DFT results

r2SCAN predicts that a neutral Ir-on-Si antisite (5-fold site) in LaIrSi3 (I4mm) (25-atom cell) has an average outward displacement of the defect's nearest neighbors of -0.008 Å and a largest displacement magnitude among host-lattice atoms of 0.044 Å.
PBE gives TaNbN (P31m) an a of 5.314 Å and a unit cell dimension c of 4.973 Å.
HSE06@PBE predicts that the (11-20) surface of Mg2AsI (R3m) (4.4 Å film) has a computed band gap E_g of 2.61 eV.
PET-OMat-S (machine-learned potential) predicts that the (100) facet of ordered Ge0.5Si0.5O2 (P-42_1m) (slab thickness = 6.5 Å) has a surface energy per unit area of 0.87 J/m2.